1. Mg3O12Si4Zn in C2, monoclinic: rigid-ion Morse (force field) B_0 97 GPa
2. Cd2MgS3Se3Zn3 in P31m, trigonal: r2SCAN+rVV10 B_0 62 GPa
3. NiPt3Si4 in Pm, monoclinic: DFT-PBEsol B_0 194 GPa
4. CN2Ti3 in P-3m1, trigonal: DFT-PBEsol B_0 288 GPa